First-principles data

Formula  System  Method  Remark  Result
tetragonal molybdenum disilicide  substitutional Sn impurity at the Si site (Sn_{Si})  DFT-r2SCAN  not checked against measurements  minimum principal component of the elastic dipole tensor (positive = expansive) 11.7 eV; P2, elastic dipole tensor eigenvalue with P1 ≤ P2 ≤ P3 (positive for expansion) 11.7 eV; highest principal component of the elastic dipole tensor, P_max (positive for expansion of the host) 15.5 eV
gaseous AsOI2  name: diiodooxoarsenic  PBE0-D3(BJ)//ωB97X-D3(BJ)  not checked against measurements; probably a little low, as the bonds to iodine come out too short  EA (vertical) 3.44 eV; vertical detachment energy (VDE) of the anion 4.11 eV
O vacancy near the HfO₂/SiO₂/Si₀.₅Ge₀.₅(001) interface (Si₀.₅Ge₀.₅ strained to Si)  0.3 Å into the Si0.5Ge0.5 from interface 1, the upper (001) face of Si0.5Ge0.5 against SiO2, total charge 0, reaction: Si-Si + H2 → Si-H + H-Si  RPBE  one path at one site in one model; not checked against measurements  initial-state energy relative to the isolated neutral site and gas-phase H₂ 0.01 eV; energy at the top of the minimum-energy path relative to the unreacted neutral site and isolated H₂ 2.44 eV; final-state energy on the reaction path, measured from the unreacted neutral site and isolated H₂ 1.05 eV
OH-terminated α-cristobalite SiO₂(101), 4.9 single SiOH/nm²  reaction O-SiMe2(NMe2)* + H2 → O-SiHMe2* + HNMe2 (co-reactant's ligand exchange; following O-H* + SiMe2(NMe2)2 → O-SiMe2(NMe2)* + HNMe2; the grafted Si is bonded to one O of the surface), 1.63 nm² cell  transition-state theory on ωB97M-V//r²SCAN+rVV10  r2SCAN+rVV10 missed its lab check on barriers  log10 of the reaction rate per free site in s⁻¹ from the gas at 1 Torr and 100 °C -24.9; log10 of the reaction rate per free site in s⁻¹ from the gas at 1 Torr and 200 °C -18.9; log10 of the reaction rate per free site in s⁻¹ from the gas at 1 Torr and 300 °C -15.0; log10 of the reaction rate per free site in s⁻¹ from the gas at 1 Torr and 400 °C -12.2